DFT results

crystal; space group; method; result
C34H20F4O2; #2; r2SCAN+rVV10; "electric field gradient V_zz at O 16.3 ×10²¹ V/m²; EFG asymmetry parameter η at the O site 0.41; absolute value of the nuclear quadrupole coupling constant of oxygen 10.1 MHz; highest zero-field quadrupole resonance frequency of the O nuclei 2.94 MHz"
SnPdRu2Sc4; #166; r2SCAN meta-GGA; "average Bader volume of Sc 10.7 Å^3; average Bader volume of Ru 25.7 Å^3; average Bader volume of Pd 23.5 Å^3; average Bader volume of Sn 26.4 Å^3"